Within HSE06 on r2SCAN geometries, an O atom (bonded to 1 In and 2 Ga; 3.22 Å from the defect) at an O vacancy (charge 0; the missing O was bonded to 1 In and 2 Ga; nearest metals In at 1.5 Å, Ga at 1.8 Å, Ga at 2.5 Å, Ga at 3.4 Å and Ga at 3.7 Å) in amorphous In-Ga oxide (In:Ga = 1:5) (remark: such values missed their lab check; a learned potential made the glass) is found to have a quadrupole coupling C_Q of ¹⁷O of 4.91 MHz. tetragonal P42/nmc HfO2 co-doped with V on 3.12% of cation sites and N on 1.56% of anion sites (fully relaxed, single Hf31VO63N SQS) was studied in r²SCAN (remark: not checked against measurements; the tetragonal cell is distorted, and is tetragonal only on average), where its shortest edge of the pseudocubic cell equals 5.060 Å, its middle edge of the pseudocubic cell equals 5.082 Å and its longest edge of the pseudocubic cell equals 5.220 Å. Within r2SCAN ΔSCF on r2SCAN+rVV10 geometries, a surface Si atom (bonded to 3 Si, and to Al of the adsorbate; level with the adsorbate-free surface's top heavy atom) beside the adsorbed product of the step Si-H* + AlCl3 → Si-AlCl2* + HCl on Si(100)-(2×1):H with H–Si–Si–H dimers (0.85 nm⁻² coverage) (remark: its lab check passed, but had no case like this; the product may have lower forms) is found to have a core-level Si 2p3/2 binding energy (from the vacuum level of the adsorbate-free surface, calibrated to one measured line) of 103.88 eV, a core-level Si 2p3/2 binding-energy shift (relative to the substrate's own line) of 0.03 eV, an initial-state part of the Si 2p3/2 shift (relative to the substrate's own line) of -0.07 eV and a final-state (screening) part of the Si 2p3/2 shift (relative to the substrate's own line) of 0.10 eV. Within rev-vdW-DF2 on r2SCAN+rVV10 geometries, one Ir adatom on free-standing monolayer 1H-MoS2 with a 21.8° pentagon-heptagon tilt boundary containing Mo-Mo bonds (remark: not checked against measurements; assumes that the spin changes freely; leaving the opening costs more) is found to have a barrier to pass through the sheet from where it lands of 1.01 eV and a barrier to pass through the sheet from its deepest site of 1.10 eV. Within transition-state theory on r2SCAN+rVV10, the reaction TaCl5 → TaCl4* + Cl* at a full inhibitor layer of (dimethylamino)trimethylsilane (bound by SiMe3(NMe2) → SiC5H14N* + ½ H2; 2.0 per nm²) on pristine Mo(110) (A = 1.54 nm², P = 10 Pa) (remark: not checked against measurements; from a constrained structure, not a true saddle; the inhibitors move aside, over an unknown barrier; the top may be a constrained point on the way into the layer; with estimated vibrations) is found to have a Arrhenius activation energy of the reaction from the adsorbed state (400 °C) of 0.26 eV, a log10 of the prefactor of the reaction from the adsorbed state in s⁻¹ (400 °C) of 13.6, a log10 of the rate constant of the reaction from the adsorbed state in s⁻¹ (400 °C) of 11.6, a log10 of the reverse rate constant in s⁻¹ (400 °C) of -11.8 and a log10 of the reaction probability per collision (400 °C) of 0.0. A Zn atom (with a share of the trapped electrons; neighbours O at 1.95, 1.97 and 1.99 Å; nearest metal Ga at 2.44 Å; 1.52 Å from the defect) at an O vacancy (charge 0; the missing O was bonded to 2 Ga and 1 Zn; nearest metals Zn at 1.5 Å, Ga at 1.5 Å, Ga at 2.6 Å, In at 3.3 Å and In at 3.8 Å) in low-density non-crystalline InGaZnO4 (mass density 5.24 g/cm³) was studied in r²SCAN (remark: such values missed their lab check; a learned potential made the glass; includes a lasting rearrangement of the glass), where its quadrupole coupling C_Q of ⁶⁷Zn equals 6.6 MHz and its field-gradient asymmetry η equals 0.39. Within DD-RSH-CAM, Ir replacing Ge (IrGe) in zinc blende Ge0.5Si0.5 (remark: not converged with the cell's size) is found to have a zero phonon line (hole capture at charge -1) of 0.69 eV. Within r²SCAN, 4H-SiC (P63mc) with P on 0.781% of the Si sites (3.8×10²⁰ cm⁻³) (periodic array of neutral dopants, site beside 4 C (quasi-cubic), at the undoped r2SCAN lattice, site symmetry 3m, no spin-orbit coupling) (remark: not checked against measurements; another form is close in energy, and other methods may prefer it) is found to have a Fermi level above the conduction band edge of 0.208 eV.